Simulation summary

| Formula | Space group | Case | Method | Result |
|---|---|---|---|---|
| Nb3Au | Pm-3n | in the unit cell of Nb3Ga | PBEsol | mean distance to the nearest neighbour 2.636 Å; mean distance from the Au site to its 12 nearest neighbours 2.863 Å |
| zinc silicon nitride | P3m1 | +2% (10-10) biaxial strain, out-of-plane dimension fixed | PBEsol | mean distance to the nearest neighbour 1.792 Å; shortest distance from N to its first shell of neighbours 1.666 Å; longest distance from N to its first shell of neighbours 2.152 Å |
| iridium | - | uniaxial [001] strain of +3.6%, laterally clamped | PBEsol | mean distance to the nearest neighbour 2.708 Å; shortest distance from Ir to its first shell of neighbours 2.708 Å; longest distance from Ir to its first shell of neighbours 2.758 Å |
| NbTiMo2 | Cmmm | in the unit cell of NbWMo2 | PBEsol | mean distance to the nearest neighbour 2.714 Å; mean distance from the Ti site to its 8 nearest neighbours 2.724 Å |
| beta-cobalt aluminide | - | uniaxial [110] strain of +2.25%, laterally clamped | PBEsol | mean distance to the nearest neighbour 2.444 Å; shortest distance from Co to its first shell of neighbours 2.444 Å; longest distance from Co to its first shell of neighbours 2.481 Å |
| TiMoC | I-4m2 | in the unit cell of VMoC | PBEsol | mean distance to the nearest neighbour 1.996 Å; mean distance from the Ti site to its 3 nearest neighbours 2.064 Å |
| rhombohedral sodium azide | - | +1.6% (0001) biaxial strain, out-of-plane dimension fixed | r²SCAN | mean distance to the nearest neighbour 1.512 Å; shortest distance from Na to its first shell of neighbours 2.508 Å; longest distance from Na to its first shell of neighbours 2.508 Å |
| strontium subnitride | R-3m | in the unit cell of Ca2N | PBEsol | mean distance to the nearest neighbour 2.478 Å; mean distance from the Sr site to its 3 nearest neighbours 2.478 Å |